When the reaction Ni(iPr-amd)* → Ni(CH3CH(CH3)NC(CH3)NC(CH3)CH3)* + H* on Al/Ni-terminated NiAl(110) (iPr-amd: N,N'-diisopropylacetamidinate) is calculated with optB88-vdW//rev-vdW-DF2 (remark: this method puts whole depositions too far uphill), the reaction energy (each species adsorbed separately) is 0.56 eV.
We ran optB88-vdW//r²SCAN+rVV10 on the reaction N-H* + Ge2H6 → N-GeH2(GeH3)* + H2 on amorphous Si$_{3}$N$_{4}$ with 4.3×10¹⁴ cm⁻² NH$_{2}$ and 4.3×10¹⁴ cm⁻² NH (1.16 nm² cell) (remark: not checked against measurements; its edge-sharing tetrahedra may be unusually reactive; one patch of a glass that a learned potential made; the slab has a lower form) and found that its reaction energy (from the separated reactants to the adsorbed products) is -0.33 eV, its reaction energy (from the separated reactants to the separated products) is -0.19 eV and its desorption energy of the gaseous product is 0.14 eV.
We ran r²SCAN+rVV10 on the reaction H* + H* → H2(g) (recombinative desorption) with one atom from each of two neighbouring top atoms that aren't dimerised (GeH-H and SnH-H) on Ge(001) surface with a 2×1 surface unit cell and H termination (2.56 nm² cell) (remark: not checked against measurements) and found that its reaction energy (to the separated products) is -0.27 eV, its reaction energy (to the adsorbed products, before desorption) is -0.30 eV and its desorption energy of the gaseous product is 0.04 eV.
When the reaction Si-OH + HF → Si-F + H2O of one molecule with one Si-OH bond in Si$_{36}$O$_{75}$H$_{6}$ model of amorphous SiO$_{2}$ with a 1:6 OH-to-Si ratio (at one 1.61 Å bond picked as typical, with the attacked Si bonded to 4 O, and the leaving O to 1 H and 1 Si at an angle of 119° to the bond) is calculated with PBE0-D3(BJ) on r²SCAN+rVV10 geometries (remark: the same calculation in r2SCAN+rVV10 missed its lab check on reaction energies; the glass is a bond-switching model), the reaction energy (from the free gas and the empty glass, with the by-product removed to the gas, negative if favourable) is -0.25 eV.
We ran r²SCAN+rVV10//rev-vdW-DF2 on the reaction Al(CH3CH(CH2)CH3)2(CH3CH(CH3)O)* → Al(CH3CH(CH2)CH3)(CH3CH(CH3)O)* + CH3CH(CH2)CH3* on Al-terminated γ-TiAl(110) (remark: this method puts whole depositions too far uphill; the slab's lower magnetic state isn't used) and found that its reaction energy (each species adsorbed separately) is -0.05 eV.
We ran r²SCAN+rVV10//rev-vdW-DF2 on loss of one H atom from adsorbed CH$_{2}$CHC to the surface, forming CHCHC* and H*, on Si-terminated MoSi$_{2}$(112) in the tetragonal phase (remark: not checked against measurements) and found that its reaction energy (each species adsorbed separately) is 0.17 eV.
We ran optB88-vdW//rev-vdW-DF2 on CH$_{3}$NH$_{2}$(ads) → CH$_{3}$NH(ads) + H(ads) on the Mo(110) surface (remark: not checked against measurements) and found that its reaction energy (each species adsorbed separately) is -0.79 eV.
We ran r²SCAN+rVV10 on the reaction Hf(OtBu)4 → Hf(OtBu)3* + OtBu* (Hf(OtBu)4 = tetrakis(tert-butoxo)hafnium) on amorphous MoO$_{3}$ with 4.1 OH/nm² (model of the native oxide on Mo) (1.46 nm² cell) (remark: not checked against measurements; one patch of a glass that a learned potential made) and found that its reaction energy (from the separated reactants to the adsorbed products) is -1.89 eV.
When the reaction cyclo[C(CHC)CH(O)CHCCCH]* → cyclo[C(CH)CH(O)CHCCCH]* + C* on Ru(10-11) is calculated with optB88-vdW//rev-vdW-DF2 (remark: not checked against measurements), the reaction energy (each species adsorbed separately) is -0.27 eV.
We ran rev-vdW-DF2 on the reaction CH3C(CH)C(CH2)CH3* → CH3C(C)C(CH2)CH3* + H* on Ru/Si-terminated CsCl-type RuSi(110) (remark: not checked against measurements) and found that its reaction energy (each species adsorbed separately) is 0.23 eV.
When the reaction Ta(N(CH3)2)4N* + H* → Ta(N(CH3)2)3N* + HN(CH3)2* on N-terminated ε-TaN(10-11) is calculated with rev-vdW-DF2 (remark: this method puts whole depositions too far uphill), the reaction energy (each species adsorbed separately) is -0.92 eV.
We ran r²SCAN+rVV10//rev-vdW-DF2 on the reaction AlI* + H* → Al* + HI* on Al-terminated θ-CuAl2(001) (remark: this method puts whole depositions too far uphill) and found that its reaction energy (each species adsorbed separately) is 1.29 eV.